DFT results

Compound	Symmetry	Case	expt.	Method	Remark	Result
Ir2AuZn3(110) surface	P4/mmm	film thickness 8.7 Å	-	optPBE-vdW	doubtful: it includes the strain energy of another functional's geometry	surface energy γ 1.37 J/m2
ZrNi2Si2	I4/mmm	vanadium on the silicon site, sublattice concentration 1/10	-	HISS	-	density of electronic states g(E) within roughly 0.4 eV on either side of the Fermi level 0.370 states/eV per atom
cubic indium nitride	-	rhenium on the indium site, sublattice concentration 1/16	-	PBEsol+SOC	doubtful: the moment doesn't fit the electron count, so bands are partly filled on this k-mesh	total magnetization of the cell 1.004 μB; largest local magnetic moment (spin contribution) 0.738 μB; maximum absolute m_orb over all atomic sites 0.079 μB
B8 barium oxide(11-20) surface	-	film thickness 7.5 Å	BaO (Fm-3m): electron affinity 1.3 eV	HSEsol	-	electron affinity 0.53 eV
Sr2Ir2InSi	P4mm	Ba substituting for Sr (9-fold site), 1 in 8	-	DFT-r2SCAN	-	density of electronic states g(E) within roughly 0.4 eV on either side of the Fermi level 0.439 states/eV per atom
zinc-blende indium phosphide(110) surface	-	film thickness 14.5 Å	surface energy 0.86 J/m² (single crystal, (110) face, indentation bend fracture)	r2SCAN+SOC	doubtful: it includes the strain energy of another functional's geometry	surface energy γ 0.73 J/m2
TaMoSi	-	slab model of the (010) surface, thickness ≈ 12 Å, indexed as {100} in the underlying tetragonal cell, V substituted for the outermost Ta	-	DFT-HSE06	-	net spin moment 0.16 μ_B/atom
WCr(001) surface	Imma	film thickness 4.3 Å	-	DFT-PBEsol	-	density of electronic states g(E) within roughly 0.2 eV on either side of the Fermi level 1.180 states/eV per atom
NbO-type molybdenum mononitride	-	carbon on the nitrogen site, sublattice concentration 1/12	-	DFT-r2SCAN	-	cell length a 4.102 Å; doped-site bond distance d_avg, averaged over the 4 nearest neighbours 2.052 Å; relative change in volume per atom 0.637 %
SrAlGaS4	I222	-	-	DFT-r2SCAN	doubtful	harmonic mean of the directional hole effective masses 0.896 mₑ
CoPt2(001) surface	I4_1/amd	film thickness 11.4 Å	-	DFT-HSE06	-	calculated VBM–CBM gap 0.00 eV
Ti4Co3IrGe4	Pm	-	-	MS0	doubtful: it includes the strain energy of another functional's geometry	E_form -0.71 eV/atom